{"formula": "orthorhombic TiNbGaAl", "sg": "#47", "xc": "HSE", "remark": "without LO-TO splitting", "highest zone-center phonon frequency [cm⁻¹]": 329}
{"formula": "hexagonal KIF₂", "sg": "#194", "case": "biaxially strained by +3% in the (101̄0) plane", "xc": "HSE", "remark": "without LO-TO splitting", "highest zone-center phonon frequency [cm⁻¹]": 467}
{"formula": "tetragonal MnAlSi", "sg": "#139", "xc": "GGA-PBEsol", "remark": "without LO-TO splitting", "highest zone-center phonon frequency [cm⁻¹]": 469}
{"formula": "Ti6PdPt", "sg": "Pm-3", "case": "+2.25% biaxial strain in the (110) plane", "xc": "GGA-PBEsol", "remark": "without LO-TO splitting", "highest zone-center phonon frequency [cm⁻¹]": 299}